Simulation summary

According to PBEsol, a two-dimensional (2D) nanosheet of ordered GaTe0.25Se0.25S0.5 (remark: doubtful) has an electron affinity (EA) of 4.04 eV.

According to PBEsol, the (110) surface plane of monoclinic ordered PbSe0.8Te0.2 in C2/m (8.2-Å-thick slab) has an electron affinity (EA) of 3.77 eV.